Calculated properties

[RPBE//r²SCAN+rVV10] initially bare monoclinic HfO2(-111), after adsorbing 3.1 HF per nm², 1.31 nm² cell (remark: a rebuilt layer, which a real surface needn't reach): vacuum level offset between the modified and unmodified surfaces (modified minus unmodified), referenced to the bulk-like region of the slab = 0.38 eV